Computed values

Calculations on GaNi4Ti (F-43m, cubic) with PBEsol yield a formation energy of -0.36 eV/atom.

With r2SCAN, we obtain for Ge2SSe2Te (P3m1, trigonal) (remark: doubtful: it includes the strain energy of another functional's geometry) a formation energy of -0.07 eV/atom.

With MACE-MPA-0 (machine-learned potential), we obtain for Ag6Si (C2/m, monoclinic) a formation energy of 0.09 eV/atom.

Calculations on Os2Mg2P (P4/mbm, tetragonal) with r2SCAN+SOC yield a formation energy of -0.21 eV/atom.

Calculations on Zn2PdZr3 (P4/mmm, tetragonal) with HSE06 (remark: doubtful: it includes the strain energy of another functional's geometry) yield a formation energy of -0.39 eV/atom.

Calculations on Ni2C (P-62m) with AM05 (remark: doubtful: it includes the strain energy of another functional's geometry) yield a formation energy of 0.30 eV/atom.

With MACE-MPA-0 (machine-learned potential), we obtain for C3Si2 (I41/amd, tetragonal) a formation energy of 0.46 eV/atom.

Calculations on V2TiTa3N6 (P-6, hexagonal) with PET-OMAD-S (machine-learned potential) yield a formation energy of -1.29 eV/atom.